Crystal	System	Functional	Remark	Result
amorphous gallium-zinc oxide (1:1 Ga:Zn)	Zn atom (bonded to 4 O at 1.93 to 1.97 Å), pristine structure from quench run 6	r2SCAN with semicore states	such values missed their lab check; a learned potential made the glass	electric quadrupole interaction constant C_Q(⁶⁷Zn) 26.4 MHz
amorphous gallium-zinc oxide (1:2 Ga:Zn)	Zn atom (bonded to 4 O at 1.94 to 2.05 Å), pristine structure from quench run 6	LAK on r2SCAN geometries	such values missed their lab check; a learned potential made the glass	electric quadrupole interaction constant C_Q(⁶⁷Zn) 20.6 MHz
amorphous mixed oxide of indium, gallium and zinc in the atomic proportions 5:1:3	Zn atom (bonded to 4 O; 3.31 Å from the defect) at an O vacancy holding two H (charge +2; as one H on metal and a hydroxyl; the missing O was bonded to 2 In and 2 Zn; nearest metals In at 1.9 Å, Zn at 2.1 Å, Zn at 2.2 Å, In at 2.6 Å and Zn at 3.7 Å)	LAK on r2SCAN geometries	such values missed their lab check; a learned potential made the glass; the sign means little, as η is near 1	electric quadrupole interaction constant C_Q(⁶⁷Zn) 22.9 MHz
amorphous indium-zinc oxide (1:1 In:Zn)	Zn atom (bonded to 4 O; 3.90 Å from the defect) at interstitial H (charge -1; as H on metal; nearest metals Zn at 1.6 Å, Zn at 1.7 Å, In at 3.3 Å, Zn at 3.5 Å and In at 3.6 Å)	LAK on r2SCAN geometries	such values missed their lab check; a learned potential made the glass; usually not the lowest form at this charge	electric quadrupole interaction constant C_Q(⁶⁷Zn) 33.2 MHz
amorphous gallium-zinc oxide (1:5 Ga:Zn)	Zn atom (bonded to 4 O at 1.93 to 2.12 Å) (the lower in coupling of 2 such), pristine structure from quench run 5	r2SCAN with semicore states	such values missed their lab check; a learned potential made the glass	electric quadrupole interaction constant C_Q(⁶⁷Zn) -22.0 MHz
amorphous mixed oxide of indium, gallium and zinc in the atomic proportions 5:1:6	Zn atom (bonded to 4 O; 2.09 Å from the defect) at an O vacancy (charge +2; the missing O was bonded to 4 Zn; nearest metals Zn at 2.0 Å, Zn at 2.1 Å, Zn at 2.1 Å, Zn at 2.3 Å and Ga at 3.3 Å)	HSE06 on r2SCAN geometries	such values missed their lab check; a learned potential made the glass	electric quadrupole interaction constant C_Q(⁶⁷Zn) 27.8 MHz
amorphous mixed oxide of indium, gallium and zinc in the atomic proportions 2:1:3	Zn atom (bonded to 4 O; 2.10 Å from the defect) at an O vacancy (charge +2; the missing O was bonded to 2 In and 2 Zn; nearest metals Zn at 2.1 Å, In at 2.3 Å, In at 2.3 Å, Zn at 2.4 Å and Zn at 3.5 Å)	DFT-r2SCAN	such values missed their lab check; a learned potential made the glass	electric quadrupole interaction constant C_Q(⁶⁷Zn) 26.4 MHz; EFG tensor asymmetry 0.49
amorphous mixed oxide of indium, gallium and zinc in the atomic proportions 1:4:1	Zn atom (bonded to 5 O; 2.54 Å from the defect) at interstitial H (charge +1; as a hydroxyl; nearest metals Zn at 2.5 Å, Ga at 2.5 Å, Ga at 2.6 Å, Zn at 2.6 Å and Ga at 2.7 Å)	HSE06 on r2SCAN geometries	such values missed their lab check; a learned potential made the glass; the sign means little, as η is near 1	electric quadrupole interaction constant C_Q(⁶⁷Zn) -20.8 MHz
amorphous mixed oxide of indium, gallium and zinc in the atomic proportions 2:3:1	Zn atom (bonded to 4 O at 1.93 to 2.06 Å), pristine structure from quench run 8	r2SCAN with semicore states	such values missed their lab check; a learned potential made the glass	electric quadrupole interaction constant C_Q(⁶⁷Zn) 19.9 MHz
amorphous indium-zinc oxide (1:2 In:Zn)	Zn atom (bonded to 4 O; to 5 O without the defect; 3.35 Å from the defect) at interstitial H (charge -1; as a hydroxyl; nearest metals Zn at 2.5 Å, Zn at 2.7 Å, In at 2.8 Å, Zn at 2.8 Å and In at 3.1 Å)	DFT-r2SCAN	such values missed their lab check; a learned potential made the glass; it may ionize in a larger cell; metals trap two of the electrons, and in HSE06 such forms are almost never as stable as charge +1; includes a lasting rearrangement of the glass	electric quadrupole interaction constant C_Q(⁶⁷Zn) 24.7 MHz; EFG tensor asymmetry 0.79
amorphous indium-zinc oxide (1:3 In:Zn)	Zn atom (bonded to 5 O; 3.82 Å from the defect) at interstitial H (charge -1; as H on metal; nearest metals Zn at 1.6 Å, Zn at 1.9 Å, In at 2.2 Å, Zn at 3.0 Å and Zn at 3.1 Å)	DFT-r2SCAN	such values missed their lab check; a learned potential made the glass; usually not the lowest form at this charge	electric quadrupole interaction constant C_Q(⁶⁷Zn) 17.5 MHz; EFG tensor asymmetry 0.59
InGaZnO4 (amorphous, quench rate = 3 K/ps)	Zn atom (bonded to 4 O; 2.27 Å from the defect) at an O vacancy (charge +2; the missing O was bonded to 2 In, 1 Ga and 1 Zn; nearest metals Zn at 2.3 Å, Ga at 2.3 Å, In at 2.4 Å, In at 2.4 Å and Zn at 3.7 Å)	HSE06 on r2SCAN geometries	such values missed their lab check; a learned potential made the glass	electric quadrupole interaction constant C_Q(⁶⁷Zn) -29.9 MHz
amorphous mixed oxide of indium, gallium and zinc in the atomic proportions 1:3:6	Zn atom (bonded to 4 O at 1.92 to 2.18 Å), pristine structure from quench run 6	LAK on r2SCAN geometries	such values missed their lab check; a learned potential made the glass	electric quadrupole interaction constant C_Q(⁶⁷Zn) 24.8 MHz
amorphous mixed oxide of indium, gallium and zinc in the atomic proportions 1:1:4	Zn atom (bonded to 5 O; to 4 O without the defect; 2.43 Å from the defect) at interstitial H (charge +1; as a hydroxyl; nearest metals Zn at 2.4 Å, Zn at 2.4 Å, Zn at 2.5 Å, Zn at 2.7 Å and In at 2.7 Å)	DFT-r2SCAN	such values missed their lab check; a learned potential made the glass	electric quadrupole interaction constant C_Q(⁶⁷Zn) 15.5 MHz; EFG tensor asymmetry 0.56
amorphous Ga-Zn oxide (Ga:Zn = 2:1)	Zn atom (bonded to 5 O; to 4 O without the defect; 3.81 Å from the defect) at an O vacancy holding one H (charge -1; as H on metal; the missing O was bonded to 2 Ga and 1 Zn; nearest metals Ga at 1.8 Å, Ga at 1.9 Å, Ga at 3.1 Å, Ga at 3.1 Å and Zn at 3.3 Å)	LAK on r2SCAN geometries	such values missed their lab check; a learned potential made the glass; metals trap two of the electrons	electric quadrupole interaction constant C_Q(⁶⁷Zn) -28.6 MHz
amorphous mixed oxide of indium, gallium and zinc in the atomic proportions 2:1:2	Zn atom (bonded to 4 O and 1 H; to 4 O without the defect; 1.90 Å from the defect) at interstitial H (charge -1; as H on metal; nearest metals In at 1.8 Å, Zn at 1.9 Å, Ga at 2.7 Å, Zn at 2.8 Å and In at 3.6 Å)	HSE06 on r2SCAN geometries	such values missed their lab check; a learned potential made the glass; usually not the lowest form at this charge; includes a lasting rearrangement of the glass	electric quadrupole interaction constant C_Q(⁶⁷Zn) 29.0 MHz